Compound; Symmetry; Case; Theory; Remark; Result
amorphous Ga-Zn-O with Ga:Zn = 5:1; -; "Ga atom (bonded to 5 O; 3.25 Å from the defect) at an O vacancy holding two H (charge +2; as one H on metal and a hydroxyl; the missing O was bonded to 3 Ga; nearest metals Ga at 1.8 Å, Ga at 2.0 Å, Ga at 2.2 Å, Ga at 3.1 Å and Zn at 3.6 Å)"; LAK on r2SCAN geometries; "such values missed their lab check; a learned potential made the glass"; nuclear quadrupole coupling constant C_Q of ⁷¹Ga 8.2 MHz
C on Si's site with added H near the interface of nitrided SiO2 on the polar faces of 4H-SiC; -; interface 1 of nitrided SiO₂ on Si-face 4H-SiC (0001), 0.7 Å into the 4H-SiC; HISS; "one site in one model; the passivant doesn't stay bonded at the defect; not checked against measurements"; energy of the passivation reaction with atoms taken from or returned to H₂ molecules, for a Fermi level in the middle of the 4H-SiC band gap (negative when exothermic) -0.74 eV
silicon and cerium co-doped o-Hf₀.₅Zr₀.₅O₂ (Pbcn), dopant contents 3.12% Si and 3.12% Ce of cation sites; -; no applied stress, one SQS realization with cell contents Hf₁₅Zr₁₅SiCeO₆₄; r2SCAN; not checked against measurements; "shortest edge length of the pseudo-cubic unit cell 4.946 angstrom; pseudocubic lattice parameter bpc, with apc ≤ bpc ≤ cpc 5.208 angstrom; longest edge of the pseudocubic cell 5.697 angstrom"
*CH₃F → *CH₃ + *F on the Al/Ru-terminated RuAl(110) facet; -; -; RPBE//rev-vdW-DF2; "the saddle is mainly another motion than the bond's breaking; further bonds break past the saddle; the reactant is unbound in this method, so this means little"; Ea from the adsorbed reactant 0.66 eV
gas-phase dissociation AsMe2(NEt2)⁺ → AsMe2⁺ + NEt2; -; -; ωB97M-V//ωB97X-D3(BJ); not checked against measurements; dissociation energy at 0 K 2.96 eV
clean Cu(100); -; "surface Cu atom (bonded to 8 Cu, and to I of the adsorbate; 0.1 Å above the adsorbate-free surface's top heavy atom; one of 6 alike) beside reacted SiH2I2 (split into SiH2 (on Cu) and 2 × I (on Cu)), surface concentration Γ = 0.99 nm⁻²"; r2SCAN+rVV10; other products may be lower; "minimum Cu–Cu bond length 2.46 angstrom; length of the longest copper–copper bond 2.60 angstrom; distance from surface Cu to the bonded I atom of the adsorbate 2.77 angstrom"
Al8SbAs7; F-43m; Sn on Sb's site, an ordered alloy; r2SCAN; -; "nearest-neighbour Sn–Al distance, charge state 0 2.55 angstrom; off-center displacement of Sn (charge state 0) 0.08 angstrom"
diamond-cubic Ge; -; Bi_Ge–Hᵢ center, lowest-energy configuration for each charge state; HSE06; -; "relaxation volume in charge state 0 18.7 Å3; dE_f/dε for biaxial strain in the (001) plane, tension positive, q = 0 -110 meV/%; rate of change of the formation energy with uniaxial-stress tensile strain along [110], q = 0, lowest value over orientations -63 meV/%; strain derivative of the defect formation energy for uniaxial stress along [110] (tensile strain positive), charge state 0, maximum over defect orientations -44 meV/%"
Si(100)(2×1) with 0.5 ML OH and 0.5 ML H paired on each dimer, with OH confined to one side of the row; -; "N atom (in C12H31MoN4; bonded to H, 2 C and Mo; donating an H bond to O) of reacted Mo(NtBu)2(NMe2)2 (turned into C12H31MoN4 (with H from the slab, on O)), surface concentration Γ = 0.42 nm⁻²"; r2SCAN ΔSCF on r2SCAN+rVV10 geometries; "not checked against measurements; the surface is metastable, as it has a lower form; other products may be lower"; "N 1s ΔEB vs. gas-phase Mo(NtBu)2(NMe2)2 N bonded to 2 C and Mo 1.33 eV; initial-state part of the N 1s shift (relative to N bonded to 2 C and Mo in gaseous Mo(NtBu)2(NMe2)2) 1.73 eV; final-state (screening) part of the N 1s shift (relative to N bonded to 2 C and Mo in gaseous Mo(NtBu)2(NMe2)2) -0.40 eV"
free-standing (110)-cut membrane of rutile-structured GeO₂ (P42/mnm) comprising 4 cationic layers; -; 2×1 periodicity, each surface with 1 × (3 O swapped for 2 N) per 36 Å² cell; r2SCAN+rVV10; not checked against measurements; "surface stress f along the 5.75 Å cell axis (f > 0 for tension) -0.24 N/m; surface stress ⊥ 5.75 Å cell edge (+ tensile, − compressive) 3.29 N/m; magnitude of the surface shear stress along the 5.75 Å cell edge 0.65 N/m"
Si2H6 adsorbed on bare β-Si3N4(0001); -; coverage 0.67 per nm², reacted: split into SiH2 (on N and Si), H (on Si) and SiH3 (on N and Si), 1 Si-H and 1 Si-Si bonds opened; ωB97M-V//r2SCAN+rVV10; "not checked against measurements; the surface is metastable, as it has a lower form; other products may be lower"; E_ads for reactive adsorption from the gas phase (negative if exothermic) -6.92 eV
the reaction SiH3CH3* → SiH2CH3* + H* on Ni/Si-terminated NiSi(111) precovered with 1.9 (Cp) per nm²; -; 1.54 nm² cell; r2SCAN+rVV10//rev-vdW-DF2; "the same calculation in rev-vdW-DF2 missed its lab check on clean surfaces' barriers; any barrier to entering the layer is left out"; transition-state energy referenced to the vapour-phase reactant -0.24 eV
zinc-blende SiGe; -; point defect Nb_Si, an ordered alloy, charge -1, spin 1, about Td symmetry, nucleus: Si with 4 Ge at 2.40 Å, 6.79 Å from the atom with the most spin, mean of 12 alike, the higher in isotropic coupling's size of 2 such; HSE06; -; integrated spin magnetization in the atom's Voronoi volume 0.000 electrons
an O vacancy with added H near the interface of amorphous Al2O3 on amorphous SiO2; -; 1.7 Å into the amorphous SiO2 from interface 1; HSE06; "one site in one model; the passivant doesn't stay bonded at the defect; not checked against measurements"; H dissociation energy to interstitial H 4.3 Å into a-SiO₂, EF at the VBM of a-Al₂O₃ -0.12 eV
Ga(C₂H₄)(C₂H₅)₂ + CHF₃ abstraction channel of the gas-phase Ga(C₂H₅)₃ + CF₃ reaction; -; -; transition-state theory with Eckart tunneling on r2SCAN-D4//ωB97X-D3(BJ); -; "log₁₀[k∞(100 °C)/(cm³ molec⁻¹ s⁻¹)] -15.2; log₁₀[k∞(200 °C)/(cm³ molec⁻¹ s⁻¹)] -15.1; log₁₀[k∞(300 °C)/(cm³ molec⁻¹ s⁻¹)] -15.0; log₁₀[k∞(400 °C)/(cm³ molec⁻¹ s⁻¹)] -14.8"
the reaction HCOOH* → HCO* + OH* on Ir(211) precovered with 1.6 (Cp) per nm²; -; 1.82 nm² cell; harmonic transition-state theory on rev-vdW-DF2; this method missed its lab check on clean surfaces' barriers; "log10(kf/s⁻¹) at 200 °C 7.6; log10(kf/s⁻¹) at 300 °C 8.3; log10(kf/s⁻¹) at 400 °C 8.8; log₁₀(k_−1/s⁻¹), reverse step, per site with θ = 1 for each reacting adsorbate, T = 300 °C 1.3"
baddeleyite (ZrO₂); -; point defect Ru_Zr, charge 0, spin 1, about C1 symmetry, nucleus: O with 1 Ru at 2.06 Å and 3 Zr at 2.18 to 2.31 Å, 2.06 Å from the atom with the most spin; PBEsol on HSE06 geometries; -; "¹⁷O Fermi contact term -4.16 MHz; A_dip(¹⁷O) (A∥ = A_iso + 2A_dip) 3.55 MHz; ¹⁷O NQCC -2.55 MHz; integrated spin magnetization in the atom's Voronoi volume 0.086 electrons"
reaction of SiH(GeH₃)₂–GeH₃ (model compound for SiGe) with HF and the H₃O⁺ ion that cleaves the Si–Ge linkage in water; -; direct reaction with 1 M pre-associated etchant without forming an adduct, 3 extra explicit solvent waters; ωB97M-V/C-PCM//B3LYP-D4; "this method missed its lab check; a lower path may exist; ωB97M-V's barriers for Ge and SiGe are far above those from measured etch rates"; "free energy of activation ΔG_act (25 °C, max. rise from reactants or any prior minimum) 167.8 kJ mol⁻¹; log10 of the Eyring rate constant per bond (s⁻¹) at 25 °C and 1 M preassociated etchant -16.6"
amorphous In-Ga-O with In:Ga = 2:1; -; "O atom (neighbours Ga at 1.99 Å (which has 5 O), In at 2.15 Å (5 O), In at 2.19 Å (4 O), In at 2.19 Å (3 O); 2.84 Å from the defect) at an O vacancy holding one H (charge -1; as H on metal; the missing O was bonded to 4 In; nearest metals In at 2.0 Å, In at 2.2 Å, In at 2.4 Å, In at 2.6 Å and Ga at 3.4 Å)"; r2SCAN; "not checked against measurements; a learned potential made the glass; it may ionize in a larger cell; metals trap two of the electrons, and in HSE06 such forms are almost never as stable as charge +1; includes a lasting rearrangement of the glass; without the cell's charged background, about 0.2 eV higher per unit of positive charge; with the core hole its sign may differ"; "O 1s binding energy shift without final-state effects, relative to the O average in the defect-free film 0.43 eV; O 1s binding energy shift in the initial-state approximation, relative to the same atom without the defect 0.92 eV"
α-quartz SiO2(10-10) with 7.6 vicinal silanols per nm²; -; etch step (*O)3Si(OH) + HF(g) + H2O(g) → (*O)2SiF(OH) + *OH + H2O(g) (HF breaking the Si-O back bond, with H2O as the proton's relay), 1.31 nm² cell; r2SCAN+rVV10; -; "calculated electronic band gap of the thin slab prior to the step, with surface states included 6.44 eV; calculated thin-slab bandgap (transition state, surface states included) 5.89 eV; calculated electronic band gap of the thin slab model at the end of the step, including surface states, with any evolved gas removed 6.31 eV"
migration of the N atom deeper into Mo at its (100) surface; -; nitrogen at 1.3 atoms per nm², moving from its lowest energy minimum at depths up to 2.15 Å to its lowest at depths of 2.15 to 4.3 Å; rev-vdW-DF2; "this method missed its lab check; run without spin, though it may be magnetic"; "overall barrier height excluding zero-point energy 1.55 eV; ZPE(TS) − ZPE(IS) -0.02 eV; ν0(300 °C) 6.7e+12 s⁻¹"
C; Fd-3m; interstitial C next to interstitial C, charge -1, C1 symmetry, local vibrational mode: the 3rd highest of 9 found about its light atoms, mainly a stretch of C-C; PBEsol at r2SCAN's lattice; -; ν_harm 1714 cm-1
nitrided SiO2 on Si(001); -; "Si atom (bonded to 1 O at 1.66 Å, 1 N at 1.70 Å and 2 Si at 2.33 to 2.42 Å; bonded to the added N; 1.1 Å into the Si from the interface) at a regular Si-Si bond with added N (charge -1; 1.0 Å into the Si from the interface) in a stack"; PBEsol ΔSCF on HSE06 geometries; "atoms' shifts narrowly missed their lab check; one small model of the interface; the frozen core made Si's shifts 12% too large in test molecules"; "Si 2p binding energy shift with respect to the same atom without the defect -0.15 eV; Si 2p binding-energy shift excluding final-state screening, vs. the same atom with no defect -0.48 eV; final-state component of the Si 2p CLS vs. the same atom in the defect-free cell 0.33 eV"
the reaction CHCHCH* → C2H2* + CH* on Co/Si-terminated CoSi2(110); -; -; rev-vdW-DF2; not checked against measurements; energy of reaction with all species adsorbed separately 0.79 eV
TaCp2N adsorbed on N-terminated ε-TaN(10-11); -; -; rev-vdW-DF2; an adsorbate's ring lies on the surface, and has nearly left its metal; "net QTAIM charge on the adsorbate -1.34 e; adsorption-induced work function change at a coverage of one adsorbate per 1.96 nm² -0.52 eV; maximum harmonic vibrational wavenumber of the adsorbate 3149 cm-1"
amorphous InGaZnO_x (In/Ga/Zn molar ratio 3/1/1); -; "In atom (bonded to 5 O; 2.64 Å from the defect) at interstitial H (charge +1; as a hydroxyl; nearest metals Ga at 2.4 Å, In at 2.6 Å, In at 2.7 Å, Zn at 2.8 Å and In at 3.0 Å)"; r2SCAN; "not checked against measurements; a learned potential made the glass; without the cell's charged background, about 0.2 eV higher per unit of positive charge; with the core hole its sign may differ"; "In 1s binding energy shift without final-state effects, relative to the In average in the defect-free film 0.25 eV; In 1s binding energy shift in the initial-state approximation, relative to the same atom without the defect -0.07 eV"
SiH₂I₂ on silicon-terminated tetragonal WSi₂(112) with a pre-existing CH₃ coverage of 4.8 per nm²; -; supercell area of 1.24 nm²; r2SCAN+rVV10//rev-vdW-DF2; the same calculation in rev-vdW-DF2 missed its lab check on clean surfaces; "E_ads (negative if bound) -0.36 eV; weakening of adsorption relative to the clean surface (positive if weaker) 0.30 eV"
gas-phase dissociative ionization e⁻ + Nb(SiMe3)F4 → Nb(SiMe3)F3 + F⁺ + 2 e⁻; -; -; B2GP-PLYP-D3(BJ)//ωB97X-D3(BJ); not checked against measurements; thermochemical threshold Eth(0 K) 22.76 eV
excess Rh atom in non-crystalline Si₄O₅N₂; -; q = +2, midgap Fermi level, mean over the most stable site in each supercell; r2SCAN+rVV10 on r2SCAN geometries; "not checked against measurements; a learned potential made the glass"; "incorporation energy with respect to bulk Rh 5.07 eV; insertion energy relative to an isolated Rh atom -0.72 eV"
w-AlN; -; Be_Al–Zr_Al center, C1 geometry, q = +1; PBEsol at r2SCAN's lattice; -; mean Be–N distance (defect Be to 3 N neighbours) 1.709 angstrom
amorphous In-Ga-O with In:Ga = 1:1; -; "In atom (bonded to 6 O; 3.89 Å from the defect) at an O vacancy with one H 2.5 Å away (charge -1; as H on metal; the missing O was bonded to 3 In; the metals nearest to the vacant site are In at 1.6 Å, In at 1.9 Å, In at 2.2 Å, Ga at 3.2 Å and In at 3.5 Å)"; LAK on r2SCAN geometries; "such values missed their lab check, which had only other elements; a learned potential made the glass; metals trap two of the electrons, and in HSE06 such forms are almost never as stable as charge +1"; ¹¹⁵In quadrupolar coupling constant C_Q -170 MHz
a regular O atom near the interface of Si4O5N2 on Si(001); -; 0.6 Å into the Si from interface 2, total charge +1, reaction: H in a bond of the channel → H on the interface's O; r2SCAN; "one path at one site in one model; an end point may not be fully relaxed; the reactants have a lower arrangement; not checked against measurements"; "forward barrier height 1.59 eV; energy difference between final and initial states, E_f − Ei 0.19 eV"